Formula & Symmetry & Case & Theory & Remark & Result \\
\hline
rock-salt zirconium mononitride & #225 & -1% isotropic strain within the (001) plane & CHGNet 0.3.0 (machine-learned potential) & - & E(ε) − E(0) 1.288 meV atom⁻¹; average of the two in-plane principal stresses (tension taken as positive) -2.331 GPa \\
Lu3PbC & Pm-3m & on the lattice of Sc3PbC & LDA & without LO-TO splitting & ω_max(Γ) 572 cm^-1 \\
rock-salt SrTe & Fm-3m & - & PET-OMat-S (machine-learned potential) & - & lattice thermal conductivity (κ_xx + κ_yy + κ_zz)/3 at 300 K 7.886 W/m·K; average κ_L at 300 K (isotopically pure) 8.130 W/m·K \\
rhombohedral WSiC2 & #160 & - & PET-OMAD-S (machine-learned potential) & - & bulk modulus B 228 GPa \\